Relaxed structures from a DFT study of an adlayer of CH3O on Al/Ru-terminated RuAl(110)

They can include metastable forms and reference structures, such as a clean host or a free molecule. Learned potentials proposed many of the starting structures, and made any amorphous part.

A slab (Al32C11H33O11Ru32), relaxed in rev-vdW-DF2 with the first 32 atoms held:
119
Lattice="10.3674 0 0 -3.4558 9.7744 0 0 0 25" pbc="T T F"
Ru 0.864 1.222 6
Al 3.456 1.222 6
Ru 6.048 1.222 6
Al 8.639 1.222 6
Al 0 3.665 6
Ru 2.592 3.665 6
Al 5.184 3.665 6
Ru 7.776 3.665 6
Ru -0.864 6.109 6
Al 1.728 6.109 6
Ru 4.32 6.109 6
Al 6.912 6.109 6
Al -1.728 8.553 6
Ru 0.864 8.553 6
Al 3.456 8.553 6
Ru 6.048 8.553 6
Al 0 0 8.116
Ru 2.592 0 8.116
Al 5.184 0 8.116
Ru 7.776 0 8.116
Ru -0.864 2.444 8.116
Al 1.728 2.444 8.116
Ru 4.32 2.444 8.116
Al 6.912 2.444 8.116
Al -1.728 4.887 8.116
Ru 0.864 4.887 8.116
Al 3.456 4.887 8.116
Ru 6.048 4.887 8.116
Ru -2.592 7.331 8.116
Al 0 7.331 8.116
Ru 2.592 7.331 8.116
Al 5.184 7.331 8.116
Al 5.225 3.594 10.017
Al 8.671 1.245 10.135
Al 6.995 6.148 10.133
Al 1.729 6.229 10.122
Al 3.437 1.155 10.176
Al -0.074 3.634 10.161
Al 3.412 8.511 10.23
Ru 6.059 1.189 10.254
Ru 0.911 1.27 10.319
Ru 7.756 3.677 10.251
Ru -0.833 6.107 10.294
Al -1.715 8.548 10.255
Ru 6.01 8.531 10.269
Ru 0.849 8.567 10.334
Ru 4.335 6.023 10.366
Ru 2.58 3.726 10.487
Ru 4.214 2.69 12.047
Ru 5.688 4.948 12.037
Ru 7.857 0.101 12.15
Ru 1.053 4.859 12.063
Al -3.281 9.628 12.244
Ru 9.473 2.364 12.256
Al 6.82 2.537 12.338
Al 8.675 4.729 12.299
Ru 7.673 7.161 12.298
Ru 2.65 0.067 12.447
Al 5.211 0.104 12.371
Ru 2.563 7.224 12.365
Al -0.024 7.269 12.426
Al 5.133 7.416 12.53
Al 1.688 2.429 12.753
O 5.634 1.644 13.546
O 9.566 0.599 13.606
O -1.301 5.958 13.614
O 7.876 3.398 13.662
O 2.245 8.809 13.802
Al 3.815 4.679 13.893
O -0.283 8.35 13.879
O 1.999 4.021 13.96
O 6.14 7.637 14.051
O 1.829 1.327 14.214
O 3.311 6.356 14.306
H 7.222 0.324 14.405
H 4.085 8.368 14.616
H 0.11 3.649 14.685
C 3.316 9.129 14.671
H 4.341 0.848 14.901
C 5.123 1.605 14.887
C 0.979 4.274 14.944
H 0.688 5.328 14.899
H 7.553 5.458 14.922
C -1.846 5.963 14.93
C 9.756 0.506 15.017
H 4.727 2.583 15.131
C 7.802 3.088 15.063
H 7.728 2.005 15.194
H -1.986 6.991 15.242
H -3.211 9.638 15.246
C -0.162 8.356 15.272
H -0.435 1.508 15.42
C 5.991 7.268 15.411
H 8.86 0.092 15.496
H 6.912 3.572 15.492
O 4.576 4.36 15.472
H 5.793 6.193 15.53
H 5.902 1.344 15.61
C 2.177 1.623 15.554
H 2.807 2.518 15.63
H 8.703 3.435 15.585
H -1.167 5.461 15.638
C 2.795 6.563 15.62
H 1.936 7.232 15.581
H 0.051 7.346 15.645
H 0.662 9.004 15.609
H -1.1 8.698 15.744
H 2.954 9.189 15.715
H 5.154 7.816 15.865
H 2.711 0.797 16.034
H 1.334 4.023 15.955
H 6.873 7.557 16.002
H 2.493 5.623 16.09
H 1.267 1.8 16.154
H 3.557 7.003 16.281
C 4.544 4.195 16.851
H 4.931 3.197 17.151
H 3.525 4.284 17.282
H 5.176 4.953 17.358

A slab (Al32C11H33O11Ru32), relaxed in rev-vdW-DF2 with the first 32 atoms held:
119
Lattice="10.3674 0 0 -3.4558 9.7744 0 0 0 25" pbc="T T F"
Ru 0.864 1.222 6
Al 3.456 1.222 6
Ru 6.048 1.222 6
Al 8.639 1.222 6
Al 0 3.665 6
Ru 2.592 3.665 6
Al 5.184 3.665 6
Ru 7.776 3.665 6
Ru -0.864 6.109 6
Al 1.728 6.109 6
Ru 4.32 6.109 6
Al 6.912 6.109 6
Al -1.728 8.553 6
Ru 0.864 8.553 6
Al 3.456 8.553 6
Ru 6.048 8.553 6
Al 0 0 8.116
Ru 2.592 0 8.116
Al 5.184 0 8.116
Ru 7.776 0 8.116
Ru -0.864 2.444 8.116
Al 1.728 2.444 8.116
Ru 4.32 2.444 8.116
Al 6.912 2.444 8.116
Al -1.728 4.887 8.116
Ru 0.864 4.887 8.116
Al 3.456 4.887 8.116
Ru 6.048 4.887 8.116
Ru -2.592 7.331 8.116
Al 0 7.331 8.116
Ru 2.592 7.331 8.116
Al 5.184 7.331 8.116
Al 8.723 1.22 10.055
Al 3.443 1.267 10.103
Al 5.163 3.694 10.052
Al 1.758 6.05 10.117
Al 6.808 6.113 10.15
Al 3.532 8.495 10.122
Al -1.758 8.584 10.089
Al 0.051 3.595 10.174
Ru 0.857 1.226 10.347
Ru 7.805 3.713 10.273
Ru 6.094 1.214 10.394
Ru 2.576 3.668 10.405
Ru -0.924 6.021 10.369
Ru 4.306 6.066 10.439
Ru 6.053 8.53 10.36
Ru 0.917 8.575 10.418
Ru 7.746 0.309 12.106
Ru 4.524 2.489 12.068
Ru -2.286 7.146 12.084
Ru -0.693 9.683 12.081
Ru 8.996 2.535 12.232
Ru 6.458 4.299 12.219
Ru 0.504 5.184 12.218
Ru 2.277 7.491 12.162
Al 1.762 2.359 12.497
Al 5.45 7.095 12.52
Al -3.341 9.683 12.455
Al 3.566 4.875 12.615
Al 5.167 0.16 12.768
Al -0.1 7.558 13.323
O 4.062 8.179 13.251
O 0.342 3.272 13.367
Al 8.495 5.068 13.436
O 2.211 5.741 13.582
O 1.311 0.803 13.719
O 3.081 3.214 13.68
O 6.653 8.169 13.673
Al 7.01 2.231 13.832
O 4.945 5.602 13.794
O 5.802 0.848 14.438
C 3.896 8.297 14.673
H 3.525 1.548 14.786
C 0.163 3.133 14.795
C 3.599 2.632 14.874
H 2.829 8.366 14.897
H -0.333 2.18 14.982
H 4.649 2.9 14.986
C 1.923 5.67 14.985
C 7.001 7.752 15.003
O 0.171 8 15.023
H 4.414 9.2 15.024
C 1.406 0.537 15.14
H 0.839 5.692 15.127
H 6.858 6.68 15.06
H -0.465 3.943 15.167
C 5.106 5.252 15.192
O -1.703 5.412 15.155
H 4.307 7.419 15.171
H -2.307 7.923 15.194
H 1.135 3.167 15.293
H 5.93 4.536 15.301
H -1.32 9.513 15.297
H 2.307 4.731 15.391
H 0.417 0.26 15.52
O 7.492 2.65 15.479
H 2.377 6.508 15.525
H 4.185 4.815 15.578
H 1.723 1.42 15.692
C 5.439 0.641 15.809
H 3.044 2.976 15.768
H 5.321 6.125 15.817
H 6.378 8.269 15.752
H 4.473 0.129 15.85
H 6.188 0.021 16.325
H 5.393 1.603 16.339
H 8.366 0.963 16.369
C 0.074 7.697 16.382
C 8.296 5.261 16.492
C 8.06 2.01 16.581
H 7.451 4.569 16.624
H -0.021 6.62 16.58
H -0.806 8.187 16.849
H 8.968 2.542 16.927
H 8.027 6.24 16.935
H 0.968 8.058 16.928
H -1.228 4.864 17.094
H 7.363 1.978 17.442

A slab (Al32C12H36O12Ru32), relaxed in rev-vdW-DF2 with the first 32 atoms held:
124
Lattice="10.3674 0 0 -3.4558 9.7744 0 0 0 25" pbc="T T F"
Ru 0.864 1.222 6
Al 3.456 1.222 6
Ru 6.048 1.222 6
Al 8.639 1.222 6
Al 0 3.665 6
Ru 2.592 3.665 6
Al 5.184 3.665 6
Ru 7.776 3.665 6
Ru -0.864 6.109 6
Al 1.728 6.109 6
Ru 4.32 6.109 6
Al 6.912 6.109 6
Al -1.728 8.553 6
Ru 0.864 8.553 6
Al 3.456 8.553 6
Ru 6.048 8.553 6
Al 0 0 8.116
Ru 2.592 0 8.116
Al 5.184 0 8.116
Ru 7.776 0 8.116
Ru -0.864 2.444 8.116
Al 1.728 2.444 8.116
Ru 4.32 2.444 8.116
Al 6.912 2.444 8.116
Al -1.728 4.887 8.116
Ru 0.864 4.887 8.116
Al 3.456 4.887 8.116
Ru 6.048 4.887 8.116
Ru -2.592 7.331 8.116
Al 0 7.331 8.116
Ru 2.592 7.331 8.116
Al 5.184 7.331 8.116
Al 1.716 6.085 10.115
Al 6.859 6.151 10.107
Al 3.426 8.537 10.112
Al -1.731 8.647 10.109
Al 3.437 1.198 10.16
Ru 6.059 1.22 10.222
Al 8.646 1.283 10.195
Al 0.025 3.65 10.158
Al 5.169 3.635 10.196
Ru 0.826 8.503 10.246
Ru 0.841 1.222 10.287
Ru 2.622 3.675 10.272
Ru 7.788 3.721 10.286
Ru 4.313 6.085 10.302
Ru 6.027 8.61 10.33
Ru -0.914 6.088 10.514
Ru 2.613 7.216 12.14
Ru -2.393 7.349 12.08
Ru 4.319 9.711 12.14
Ru 6.172 4.884 12.151
Al 1.794 9.665 12.222
Ru 4.311 2.326 12.256
Al 6.897 2.394 12.325
Al 1.665 2.542 12.266
Ru -0.882 2.571 12.303
Ru 0.697 5.037 12.271
Ru -0.833 9.723 12.333
Al 5.278 7.277 12.472
Al 0.135 7.455 12.768
Al -1.738 5.212 13.274
O 2.705 1.683 13.546
O 2.571 5.416 13.494
Al 9.854 0.4 13.559
O 5.955 1.133 13.609
O 0.663 3.377 13.647
Al 4.109 4.401 13.598
O -2.505 9.037 13.629
O 7.85 3.466 13.696
O 5.119 5.959 13.923
O 5.277 8.633 13.887
O 0.46 8.273 14.386
H 2.429 7.193 14.525
H 3.336 8.698 14.611
C 2.344 6.124 14.73
H 6.831 6.529 14.908
H -1.758 7.589 14.893
C 5.601 1.087 15.016
C 2.604 1.375 14.95
H 7.96 1.887 15.008
O -1.421 5.611 15.012
C -2.352 8.497 14.965
C 4.361 8.667 14.991
H 3.11 0.427 15.1
C 7.85 2.968 15.055
C 0.764 3.607 15.069
H 1.336 5.92 15.084
C 5.954 5.916 15.083
H 4.924 0.251 15.153
H 1.547 1.289 15.198
O 9.886 0.935 15.254
H 5.12 2.032 15.28
H 1.816 3.744 15.335
O 4.117 3.846 15.29
H 0.182 4.499 15.299
H 6.267 4.887 15.262
H 7.021 8.275 15.359
H 3.085 2.169 15.515
H 6.912 3.246 15.549
H 3.08 5.834 15.488
H 6.481 0.932 15.643
H 0.342 2.743 15.581
H 8.702 3.372 15.597
H 4.496 7.784 15.626
H -1.886 9.21 15.644
H 4.556 9.562 15.582
C 0.545 8.063 15.776
H 5.404 6.262 15.973
H 0.102 7.107 16.078
H 1.597 8.077 16.126
H 0.026 8.859 16.344
C -1.712 5.611 16.376
C 9.853 0.783 16.63
C 4.182 3.971 16.672
H 7.768 5.013 16.65
H -1.894 6.638 16.751
H 3.778 4.934 17.049
H -0.863 5.202 16.966
H 6.335 9.499 16.958
H 0.394 1.211 17.108
H 8.982 1.314 17.075
H 5.222 3.89 17.05
H 3.596 3.169 17.173

A slab (Al32C12H36O12Ru32), relaxed in rev-vdW-DF2 with the first 32 atoms held:
124
Lattice="10.3674 0 0 -3.4558 9.7744 0 0 0 25" pbc="T T F"
Ru 0.864 1.222 6
Al 3.456 1.222 6
Ru 6.048 1.222 6
Al 8.639 1.222 6
Al 0 3.665 6
Ru 2.592 3.665 6
Al 5.184 3.665 6
Ru 7.776 3.665 6
Ru -0.864 6.109 6
Al 1.728 6.109 6
Ru 4.32 6.109 6
Al 6.912 6.109 6
Al -1.728 8.553 6
Ru 0.864 8.553 6
Al 3.456 8.553 6
Ru 6.048 8.553 6
Al 0 0 8.116
Ru 2.592 0 8.116
Al 5.184 0 8.116
Ru 7.776 0 8.116
Ru -0.864 2.444 8.116
Al 1.728 2.444 8.116
Ru 4.32 2.444 8.116
Al 6.912 2.444 8.116
Al -1.728 4.887 8.116
Ru 0.864 4.887 8.116
Al 3.456 4.887 8.116
Ru 6.048 4.887 8.116
Ru -2.592 7.331 8.116
Al 0 7.331 8.116
Ru 2.592 7.331 8.116
Al 5.184 7.331 8.116
Al 5.171 3.641 10.111
Al 0.063 3.68 10.118
Al 6.898 6.198 10.073
Al -1.734 8.47 10.08
Al 3.427 8.506 10.114
Al 3.517 1.243 10.156
Al 8.654 1.241 10.169
Al 1.723 6.078 10.185
Ru 0.837 8.567 10.238
Ru 6.087 1.228 10.3
Ru 2.614 3.641 10.34
Ru -0.883 6.03 10.263
Ru 4.31 6.08 10.324
Ru 6.031 8.611 10.296
Ru 7.794 3.687 10.439
Ru 0.914 1.204 10.556
Ru 6.329 4.875 12.025
Ru 2.332 0.025 12.145
Ru 4.231 9.701 12.126
Ru 4.45 2.428 12.208
Ru -0.69 2.522 12.189
Ru -2.548 7.337 12.164
Ru 2.523 7.363 12.214
Ru 0.711 4.861 12.323
Al -0.054 7.321 12.251
Al 5.208 7.274 12.39
Al 1.578 9.751 12.352
Al 3.717 4.798 12.527
Al 7.082 2.358 12.583
Al -1.696 5.086 13.273
O 2.378 5.667 13.494
Al 9.718 0.367 13.59
O 0.884 8.384 13.637
O -2.623 9.045 13.59
O 5.948 1.107 13.699
Al 2.394 2.001 13.707
O 0.899 3.074 13.738
O 5.042 5.854 13.713
O 5.21 8.549 13.837
O 3.572 3.444 14.01
O 7.885 3.399 14.01
H 3.334 8.166 14.563
H 6.592 6.748 14.72
H -1.781 7.655 14.828
H 5.423 3.449 14.889
O -1.347 5.716 14.95
C 2.244 5.777 14.912
C 5.88 5.938 14.868
C 4.304 8.527 14.933
C -2.372 8.56 14.929
H 6.458 5.024 14.994
C 5.562 0.944 15.087
H 4.476 1.008 15.143
C 0.578 3.356 15.128
H 1.206 6.007 15.149
C 0.616 8.243 15.055
C 4.381 3.552 15.184
H 0.034 4.299 15.165
H 0.008 7.35 15.192
O 9.642 0.801 15.301
O 2.484 1.31 15.342
H 2.919 6.545 15.3
H 4.208 9.54 15.316
C 7.858 3.069 15.412
H 2.489 4.831 15.379
H 7.04 8.324 15.408
H 0.074 9.126 15.395
H 2.422 9.746 15.447
H 7.883 1.988 15.517
H -0.003 2.519 15.507
H -1.872 9.339 15.498
H 1.545 8.135 15.626
H 6.016 1.702 15.718
H 1.498 3.437 15.712
H 4.234 4.524 15.655
H 4.686 7.89 15.744
H 5.289 6.114 15.784
H 4.109 2.783 15.902
H 6.963 3.485 15.899
H 8.726 3.479 15.919
C -1.572 5.822 16.321
H 7.762 5.567 16.625
C 9.556 0.612 16.669
C 2.54 1.342 16.729
H -1.382 6.856 16.678
H -0.891 5.163 16.904
H 8.503 0.569 17.026
H 6.587 9.451 17.013
H 3.585 1.25 17.102
H 1.975 0.499 17.174
H -0.329 1.447 17.219
H 2.122 2.272 17.166

A slab (Al32C12H36O12Ru32), relaxed in rev-vdW-DF2 with the first 32 atoms held:
124
Lattice="10.3674 0 0 -3.4558 9.7744 0 0 0 25" pbc="T T F"
Ru 0.864 1.222 6
Al 3.456 1.222 6
Ru 6.048 1.222 6
Al 8.639 1.222 6
Al 0 3.665 6
Ru 2.592 3.665 6
Al 5.184 3.665 6
Ru 7.776 3.665 6
Ru -0.864 6.109 6
Al 1.728 6.109 6
Ru 4.32 6.109 6
Al 6.912 6.109 6
Al -1.728 8.553 6
Ru 0.864 8.553 6
Al 3.456 8.553 6
Ru 6.048 8.553 6
Al 0 0 8.116
Ru 2.592 0 8.116
Al 5.184 0 8.116
Ru 7.776 0 8.116
Ru -0.864 2.444 8.116
Al 1.728 2.444 8.116
Ru 4.32 2.444 8.116
Al 6.912 2.444 8.116
Al -1.728 4.887 8.116
Ru 0.864 4.887 8.116
Al 3.456 4.887 8.116
Ru 6.048 4.887 8.116
Ru -2.592 7.331 8.116
Al 0 7.331 8.116
Ru 2.592 7.331 8.116
Al 5.184 7.331 8.116
Al -1.808 8.588 10.05
Al 0.039 3.625 10.12
Al 1.822 6.072 10.14
Al 6.879 6.158 10.068
Al 3.468 8.524 10.115
Ru 6.061 1.219 10.23
Al 8.656 1.242 10.185
Al 3.489 1.274 10.155
Al 5.137 3.603 10.174
Ru 0.859 1.224 10.27
Ru 7.78 3.719 10.316
Ru 0.795 8.435 10.302
Ru 2.592 3.699 10.389
Ru 4.361 6.093 10.384
Ru 6.031 8.583 10.384
Ru -0.837 6.125 10.523
Ru -0.868 9.647 12.023
Ru 6.229 4.854 12.06
Ru -2.352 7.175 12.086
Al 5.065 0.042 12.234
Ru -0.867 2.571 12.21
Ru 0.558 5.063 12.213
Ru 2.441 7.501 12.206
Ru 4.248 9.708 12.202
Al 6.958 2.358 12.333
Al 1.784 2.266 12.362
Ru 4.372 2.41 12.368
Al 5.419 7.319 12.615
Al 3.702 4.752 12.681
Al -0.027 7.5 13.104
Al -1.768 5.032 13.403
O 2.29 5.712 13.377
Al 9.945 0.299 13.526
O 0.758 3.29 13.52
O 5.806 1.111 13.642
O 4.043 8.152 13.646
O 1.406 0.728 13.668
O 5.029 5.798 13.722
O 7.841 3.288 13.775
O 6.764 8.19 13.811
O 3.598 3.526 14.216
H 2.993 1.473 14.674
H 5.853 4.284 14.814
C 2.241 5.967 14.791
O 0.088 7.877 14.832
C 2.194 0.762 14.874
C 5.737 5.363 14.875
H 6.722 5.818 14.888
H 1.872 6.975 14.93
H 1.441 9.538 14.935
C 5.43 0.72 14.988
H 7.806 1.618 14.964
C 0.603 3.275 14.951
H -0.818 9.556 15.042
C 7.74 2.695 15.086
H -2.346 7.144 15.09
C 7.293 7.95 15.145
C 4.051 8.272 15.077
H 0.077 2.36 15.22
H 0.011 4.15 15.237
O -1.509 5.374 15.151
H 3.245 5.876 15.2
O 9.612 0.62 15.26
H 1.563 5.268 15.276
H 4.6 9.174 15.349
H 4.778 1.467 15.427
H 1.582 3.303 15.422
H 4.544 7.403 15.524
H 3.029 8.317 15.455
H -2.574 8.847 15.497
H 6.321 0.63 15.613
H 6.789 2.976 15.555
C 3.796 3.423 15.615
H 1.585 1.082 15.728
H 8.565 3.027 15.713
H 5.199 5.627 15.803
H 4.842 3.255 15.911
H 6.485 7.72 15.852
H 3.216 2.598 16.059
H 3.469 4.335 16.136
C 0.133 7.711 16.208
C 8.487 5.244 16.49
H 0.289 6.661 16.506
C 9.568 0.673 16.637
H 7.511 4.745 16.64
H -0.804 8.055 16.69
H 0.956 8.312 16.656
H 8.527 0.589 17.026
H -0.4 1.635 17.032
H -1.951 6.231 16.983
H -1.129 4.655 17.059
H 6.7 9.637 17.121

A slab (Al32C12H36O12Ru32), relaxed in rev-vdW-DF2 with the first 32 atoms held:
124
Lattice="10.3674 0 0 -3.4558 9.7744 0 0 0 25" pbc="T T F"
Ru 0.864 1.222 6
Al 3.456 1.222 6
Ru 6.048 1.222 6
Al 8.639 1.222 6
Al 0 3.665 6
Ru 2.592 3.665 6
Al 5.184 3.665 6
Ru 7.776 3.665 6
Ru -0.864 6.109 6
Al 1.728 6.109 6
Ru 4.32 6.109 6
Al 6.912 6.109 6
Al -1.728 8.553 6
Ru 0.864 8.553 6
Al 3.456 8.553 6
Ru 6.048 8.553 6
Al 0 0 8.116
Ru 2.592 0 8.116
Al 5.184 0 8.116
Ru 7.776 0 8.116
Ru -0.864 2.444 8.116
Al 1.728 2.444 8.116
Ru 4.32 2.444 8.116
Al 6.912 2.444 8.116
Al -1.728 4.887 8.116
Ru 0.864 4.887 8.116
Al 3.456 4.887 8.116
Ru 6.048 4.887 8.116
Ru -2.592 7.331 8.116
Al 0 7.331 8.116
Ru 2.592 7.331 8.116
Al 5.184 7.331 8.116
Al 5.171 3.641 10.111
Al 0.064 3.677 10.118
Al 6.899 6.197 10.076
Al -1.733 8.47 10.079
Al 3.427 8.506 10.113
Al 3.516 1.244 10.157
Al 8.654 1.243 10.168
Al 1.723 6.079 10.184
Ru 0.837 8.567 10.237
Ru 6.086 1.227 10.299
Ru 2.614 3.641 10.341
Ru -0.883 6.029 10.265
Ru 4.311 6.081 10.326
Ru 6.031 8.612 10.296
Ru 7.795 3.689 10.438
Ru 0.914 1.203 10.553
Ru 6.319 4.871 12.028
Ru 2.328 0.023 12.145
Ru 4.231 9.699 12.124
Ru 4.45 2.428 12.209
Ru -0.694 2.524 12.189
Ru -2.544 7.344 12.163
Ru 2.524 7.365 12.215
Ru 0.71 4.863 12.32
Al -0.052 7.323 12.252
Al 1.575 9.752 12.35
Al 5.213 7.273 12.393
Al 3.713 4.798 12.527
Al 7.08 2.356 12.577
Al -1.697 5.096 13.27
O 2.376 5.67 13.494
Al 9.716 0.368 13.591
O 0.886 8.385 13.638
O -2.625 9.047 13.596
O 5.948 1.111 13.697
Al 2.392 2.002 13.705
O 0.896 3.075 13.734
O 5.041 5.857 13.716
O 5.209 8.551 13.838
O 3.569 3.446 14.009
O 7.883 3.407 13.997
H 3.331 8.172 14.561
H 6.589 6.753 14.727
H -1.787 7.659 14.839
H 5.421 3.449 14.886
O -1.347 5.72 14.95
C 2.243 5.782 14.912
C 5.878 5.94 14.872
C 4.302 8.53 14.933
C -2.377 8.565 14.937
H 6.458 5.028 14.997
C 5.561 0.945 15.085
H 4.475 1.009 15.14
C 0.577 3.36 15.124
C 0.613 8.246 15.055
C 4.379 3.553 15.182
H 0.032 4.302 15.16
H 1.205 6.009 15.15
H 0.003 7.353 15.191
O 9.638 0.807 15.301
O 2.483 1.313 15.34
H 2.915 6.553 15.298
H 4.207 9.542 15.318
C 7.855 3.072 15.399
H 2.492 4.838 15.381
H 7.034 8.33 15.414
H 0.069 9.129 15.392
H 2.42 9.746 15.442
H 7.878 1.99 15.498
H 0 2.522 15.506
H -1.878 9.345 15.505
H 1.538 8.138 15.63
H 6.015 1.7 15.719
H 1.499 3.444 15.706
H 4.233 4.524 15.654
H 4.681 7.889 15.743
H 5.286 6.113 15.788
H 4.108 2.782 15.899
H 6.961 3.488 15.887
H 8.725 3.477 15.907
C -1.571 5.818 16.322
H 7.763 5.562 16.625
C 9.545 0.624 16.669
C 2.537 1.349 16.727
H -1.38 6.85 16.684
H -0.89 5.155 16.9
H 8.491 0.594 17.022
H 6.564 9.458 17.017
H 3.581 1.244 17.102
H 1.962 0.514 17.175
H -0.331 1.454 17.218
H 2.131 2.286 17.161

A slab (Al32C13H39O13Ru32), relaxed in rev-vdW-DF2 with the first 32 atoms held:
129
Lattice="10.3674 0 0 -3.4558 9.7744 0 0 0 25" pbc="T T F"
Ru 0.864 1.222 6
Al 3.456 1.222 6
Ru 6.048 1.222 6
Al 8.639 1.222 6
Al 0 3.665 6
Ru 2.592 3.665 6
Al 5.184 3.665 6
Ru 7.776 3.665 6
Ru -0.864 6.109 6
Al 1.728 6.109 6
Ru 4.32 6.109 6
Al 6.912 6.109 6
Al -1.728 8.553 6
Ru 0.864 8.553 6
Al 3.456 8.553 6
Ru 6.048 8.553 6
Al 0 0 8.116
Ru 2.592 0 8.116
Al 5.184 0 8.116
Ru 7.776 0 8.116
Ru -0.864 2.444 8.116
Al 1.728 2.444 8.116
Ru 4.32 2.444 8.116
Al 6.912 2.444 8.116
Al -1.728 4.887 8.116
Ru 0.864 4.887 8.116
Al 3.456 4.887 8.116
Ru 6.048 4.887 8.116
Ru -2.592 7.331 8.116
Al 0 7.331 8.116
Ru 2.592 7.331 8.116
Al 5.184 7.331 8.116
Al 0.036 3.642 10.055
Al 5.249 3.671 10.059
Al 1.602 6.14 10.058
Al 6.868 6.125 10.119
Al -1.683 8.499 10.059
Al 3.43 8.618 10.107
Al 3.518 1.203 10.15
Al 8.67 1.211 10.176
Ru -0.942 6.044 10.243
Ru 0.847 8.588 10.292
Ru 0.916 1.183 10.397
Ru 6.087 1.285 10.361
Ru 4.219 6.097 10.374
Ru 6.056 8.567 10.389
Ru 2.683 3.681 10.51
Ru 7.834 3.681 10.652
Ru 1.217 4.647 12.048
Ru 2.629 7.113 12.037
Ru -0.82 2.618 12.145
Ru 4.28 2.656 12.126
Ru 6.216 4.769 12.14
Ru 7.672 7.529 12.089
Ru 2.34 0.02 12.168
Ru 4.311 9.743 12.185
Al -0.051 7.247 12.286
Al 5.013 0.015 12.419
Al 5.17 7.15 12.584
Al 7.032 2.422 12.961
O -0.873 6.031 13.525
O 0.831 8.313 13.648
O -2.7 9.195 13.59
H 0.311 4.304 13.719
O 5.941 1.052 13.787
Al 3.102 5.263 13.835
Al 9.686 0.563 13.855
Al 2.403 1.868 13.933
O 5.164 8.534 13.858
Al 7.885 5.194 14.013
O 4.88 5.782 14.008
O 0.573 2.119 14.195
C 0.124 5.308 14.236
O 3.279 3.479 14.44
H 1.003 5.919 14.412
H 3.22 8.058 14.403
O 7.635 3.403 14.655
H -1.751 7.749 14.74
C 4.118 8.52 14.837
C -2.418 8.593 14.878
C 0.648 8.163 15.083
H 3.956 9.546 15.123
C 5.584 0.942 15.188
H 5.192 3.438 15.206
H -0.261 5.031 15.222
H 6.149 6.839 15.242
H 4.515 1.112 15.267
C 5.476 5.986 15.298
H -0.037 7.338 15.291
H 7.005 8.241 15.294
O 2.627 5.926 15.433
O 2.644 1.099 15.529
C 0.439 2.724 15.513
H 0.21 9.079 15.473
H -1.98 9.341 15.534
O 9.271 0.662 15.564
H -0.545 3.169 15.588
H 1.212 3.493 15.632
C 4.169 3.478 15.587
H 6.046 5.105 15.595
H 1.609 7.934 15.551
H 2.334 9.724 15.572
O 8.232 5.825 15.657
H 4.421 7.969 15.731
H 6.143 1.662 15.773
H 4.695 6.171 16.041
C 7.659 3.157 16.084
H 3.971 2.629 16.228
H 4.011 4.387 16.161
H 0.553 1.976 16.294
H 7.913 2.112 16.261
H 6.689 3.41 16.546
H 8.409 3.792 16.564
C 2.125 5.742 16.716
H 1.052 6.014 16.792
C 9.238 0.21 16.869
C 2.695 1.005 16.914
C 7.972 6.184 16.963
H 6.324 9.028 17.02
H 2.211 4.698 17.082
H -2.189 7.262 17.139
H 8.198 0.044 17.226
H 2.075 0.162 17.287
H 3.731 0.813 17.273
H 6.922 6.002 17.283
H 2.337 1.92 17.427
H 2.669 6.383 17.443
H 9.695 0.949 17.564
H -1.752 5.621 17.674
